First-principles data

compound & symmetry & system & theory & result \\
\hline
Cu3SbTe4 & Pmn21 & (010) surface, slab: large & the study of adsorption in BEEF-vdW (on RPBE's structures) & standard deviation of the hydrogen adsorption energy over the BEEF-vdW ensemble 0.13 eV; σ(E$_{ads}$) of CO from the BEEF-vdW ensemble 0.13 eV; BEEF-vdW ensemble uncertainty in the adsorption energy difference between H and CO 0.11 eV \\
Hf5ZrS8 & Cm & (100) surface, slab: large & the study of adsorption in BEEF-vdW (on RPBE's structures) & standard deviation of the hydrogen adsorption energy over the BEEF-vdW ensemble 0.13 eV \\
(210)-oriented Cu$_{3}$AsTe$_{4}$ surface & Pmn2$_{1}$ & slab: large & the study of adsorption in BEEF-vdW (on RPBE's structures) & standard deviation of the hydrogen adsorption energy over the BEEF-vdW ensemble 0.07 eV; σ(E$_{ads}$) of CO from the BEEF-vdW ensemble 0.12 eV; BEEF-vdW ensemble uncertainty in the adsorption energy difference between H and CO 0.14 eV \\
(100)-oriented Pt$_{4}$AlGe$_{2}$Si surface & P2$_{1}$ & slab: large & the study of adsorption in BEEF-vdW (on RPBE's structures) & standard deviation of the hydrogen adsorption energy over the BEEF-vdW ensemble 0.07 eV; σ(E$_{ads}$) of CO from the BEEF-vdW ensemble 0.14 eV; BEEF-vdW ensemble uncertainty in the adsorption energy difference between H and CO 0.12 eV \\
(110)-oriented Pt$_{4}$AlSnGe$_{2}$ surface & Cmc2$_{1}$ & slab: large & the study of adsorption in BEEF-vdW (on RPBE's structures) & standard deviation of the hydrogen adsorption energy over the BEEF-vdW ensemble 0.09 eV; σ(E$_{ads}$) of CO from the BEEF-vdW ensemble 0.16 eV; BEEF-vdW ensemble uncertainty in the adsorption energy difference between H and CO 0.18 eV \\
(001)-oriented Nb$_{10}$O$_{23}$ surface & C2/m & slab: large & the study of adsorption in BEEF-vdW (on RPBE's structures) & standard deviation of the hydrogen adsorption energy over the BEEF-vdW ensemble 0.13 eV \\
(001)-oriented Hf$_{2}$Zr$_{4}$Ru$_{5}$Pt$_{2}$ surface & I4/mmm & - & the study of adsorption in BEEF-vdW (on RPBE's structures) & standard deviation of the hydrogen adsorption energy over the BEEF-vdW ensemble 0.11 eV; σ(E$_{ads}$) of OH from the BEEF-vdW ensemble 0.11 eV; BEEF-vdW ensemble uncertainty in the adsorption energy difference between H and OH 0.09 eV \\
C54 NbSi2 & Fddd & (311) surface, slab: large & the study of adsorption in BEEF-vdW (on RPBE's structures) & standard deviation of the hydrogen adsorption energy over the BEEF-vdW ensemble 0.06 eV \\
Mn2Al2Ge & P4/nmm & (001) surface, slab: large & the study of adsorption in BEEF-vdW (on RPBE's structures) & standard deviation of the hydrogen adsorption energy over the BEEF-vdW ensemble 0.15 eV; standard deviation of the sulfur adsorption energy over the BEEF-vdW ensemble 0.15 eV; BEEF-vdW error estimate for the adsorption energy of hydrogen relative to that of sulfur 0.15 eV \\
(11$\bar{1}$)-oriented ScHf$_{5}$S$_{8}$ surface & Cm & slab: large & the study of adsorption in BEEF-vdW (on RPBE's structures) & standard deviation of the hydrogen adsorption energy over the BEEF-vdW ensemble 0.13 eV \\
(101)-oriented ordered Ta$_{0.5}$Nb$_{0.5}$Si$_{2}$ surface & F222 & slab: large & the study of adsorption in BEEF-vdW (on RPBE's structures) & standard deviation of the hydrogen adsorption energy over the BEEF-vdW ensemble 0.06 eV \\
(001)-oriented HfVS$_{3}$ surface & C2/m & slab: large & the study of adsorption in BEEF-vdW (on RPBE's structures) & standard deviation of the hydrogen adsorption energy over the BEEF-vdW ensemble 0.16 eV; standard deviation of the nitrogen adsorption energy over the BEEF-vdW ensemble 0.24 eV; BEEF-vdW error estimate for the adsorption energy of hydrogen relative to that of nitrogen 0.13 eV \\
(210)-oriented CaPtSi surface & P2$_{1}$3 & slab: large & the study of adsorption in BEEF-vdW (on RPBE's structures) & standard deviation of the hydrogen adsorption energy over the BEEF-vdW ensemble 0.13 eV; σ(E$_{ads}$) of CO from the BEEF-vdW ensemble 0.24 eV; BEEF-vdW ensemble uncertainty in the adsorption energy difference between H and CO 0.31 eV \\
RbPtSb & P213 & (110) surface, slab: large & the study of adsorption in BEEF-vdW (on RPBE's structures) & standard deviation of the hydrogen adsorption energy over the BEEF-vdW ensemble 0.10 eV; σ(E$_{ads}$) of CO from the BEEF-vdW ensemble 0.15 eV; BEEF-vdW ensemble uncertainty in the adsorption energy difference between H and CO 0.09 eV \\
(0001)-oriented Mg$_{4}$Hf$_{2}$C surface & P$\bar{3}$m1 & slab: large & the study of adsorption in BEEF-vdW (on RPBE's structures) & standard deviation of the hydrogen adsorption energy over the BEEF-vdW ensemble 0.16 eV; standard deviation of the nitrogen adsorption energy over the BEEF-vdW ensemble 0.70 eV; BEEF-vdW error estimate for the adsorption energy of hydrogen relative to that of nitrogen 0.54 eV \\
(010)-oriented YNi$_{4}$Ga surface & Cmmm & slab: large & the study of adsorption in BEEF-vdW (on RPBE's structures) & standard deviation of the hydrogen adsorption energy over the BEEF-vdW ensemble 0.08 eV; standard deviation of the nitrogen adsorption energy over the BEEF-vdW ensemble 0.34 eV; BEEF-vdW error estimate for the adsorption energy of hydrogen relative to that of nitrogen 0.39 eV \\
Ir4SiTe7 & R3 & (10-11) surface, slab: large & the study of adsorption in BEEF-vdW (on RPBE's structures) & standard deviation of the hydrogen adsorption energy over the BEEF-vdW ensemble 0.08 eV; standard deviation of the oxygen adsorption energy over the BEEF-vdW ensemble 0.24 eV; BEEF-vdW error estimate for the adsorption energy of hydrogen relative to that of oxygen 0.23 eV \\
(001)-oriented Cu$_{6}$Au$_{3}$Si surface & C2/m & slab: large & the study of adsorption in BEEF-vdW (on RPBE's structures) & standard deviation of the hydrogen adsorption energy over the BEEF-vdW ensemble 0.12 eV; standard deviation of the oxygen adsorption energy over the BEEF-vdW ensemble 0.26 eV; BEEF-vdW error estimate for the adsorption energy of hydrogen relative to that of oxygen 0.19 eV \\
(001)-oriented NiP surface & Pbca & slab: large & the study of adsorption in BEEF-vdW (on RPBE's structures) & standard deviation of the hydrogen adsorption energy over the BEEF-vdW ensemble 0.06 eV; standard deviation of the sulfur adsorption energy over the BEEF-vdW ensemble 0.10 eV; BEEF-vdW error estimate for the adsorption energy of hydrogen relative to that of sulfur 0.10 eV \\
Sc10Zr5Ru10Ag9Ga & I4 & (001) surface, slab: large & the study of adsorption in BEEF-vdW (on RPBE's structures) & standard deviation of the hydrogen adsorption energy over the BEEF-vdW ensemble 0.10 eV; σ(E$_{ads}$) of CO from the BEEF-vdW ensemble 0.17 eV; BEEF-vdW ensemble uncertainty in the adsorption energy difference between H and CO 0.09 eV \\
(0001)-oriented Ni3Ti-type HfPt$_{3}$ surface & - & slab: large & the study of adsorption in BEEF-vdW (on RPBE's structures) & standard deviation of the hydrogen adsorption energy over the BEEF-vdW ensemble 0.12 eV; σ(E$_{ads}$) of CO from the BEEF-vdW ensemble 0.28 eV; BEEF-vdW ensemble uncertainty in the adsorption energy difference between H and CO 0.18 eV \\
(111)-oriented NiB surface & Cmcm & slab: large & the study of adsorption in BEEF-vdW (on RPBE's structures) & standard deviation of the hydrogen adsorption energy over the BEEF-vdW ensemble 0.09 eV; standard deviation of the sulfur adsorption energy over the BEEF-vdW ensemble 0.18 eV; BEEF-vdW error estimate for the adsorption energy of hydrogen relative to that of sulfur 0.12 eV \\
(121)-oriented YAg$_{4}$SnSb$_{2}$Te$_{8}$ surface & C2/m & slab: large & the study of adsorption in BEEF-vdW (on RPBE's structures) & standard deviation of the hydrogen adsorption energy over the BEEF-vdW ensemble 0.10 eV; σ(E$_{ads}$) of CO from the BEEF-vdW ensemble 0.15 eV; BEEF-vdW ensemble uncertainty in the adsorption energy difference between H and CO 0.15 eV \\
(010)-oriented Sr$_{2}$Rh$_{3}$ surface & Cmce & slab: large & the study of adsorption in BEEF-vdW (on RPBE's structures) & standard deviation of the hydrogen adsorption energy over the BEEF-vdW ensemble 0.08 eV; σ(E$_{ads}$) of CH$_{3}$ from the BEEF-vdW ensemble 0.18 eV; BEEF-vdW ensemble uncertainty in the adsorption energy difference between H and CH$_{3}$ 0.24 eV \\